Computed values

* SnO2 [P3221, trigonal]: PBE calculated band gap Eg 1.8 eV [expt.: SnO2 (P42/mnm): band gap = 3.6 eV (n-type)]
* Al2GaInP4 [Pm, monoclinic], -0.75% uniaxial strain along [010]: r2SCAN calculated minimum direct energy gap 1.870 eV
* SiO2 [P6222, hexagonal], +1.2% biaxial strain in the (0001) plane: PBEsol total energy per atom referenced to zero strain 1.730 meV atom⁻¹, mean biaxial stress (tension positive) 1.694 GPa
* GaInAsP [R3m, rhombohedral]: PET-OMAD-S (machine-learned potential) atomic volume 24 Å³ per atom